| Formula | Space group | Case | Method | Remark | Formation energy [eV] |
|---|---|---|---|---|---|
| FrOsF6 | R-3 | neutral F interstitial, 24-atom cell, from the pure elements | r2SCAN | doubtful: it includes the strain energy of another functional's geometry | 1.00 |
| TaSiTe | No. 129 | neutral Si vacancy (V_Si), 24-atom host supercell, chemical potentials taken from the elemental phases | SG4 | doubtful: it includes the strain energy of another functional's geometry | 3.19 |
| Y5RhAu4 | No. 123 | neutral Y antisite on the Au site (Y_Au) (8-fold site), 40-atom host supercell, chemical potentials taken from the elemental phases | SevenNet-l3i5 (machine-learned potential) | - | 2.53 |
| Ba3Hf2ZrO9 | No. 164 | neutral Ba vacancy (V_Ba) (site 2 of 2), 45-atom host supercell, chemical potentials taken from the elemental phases | PBEsol | - | 8.71 |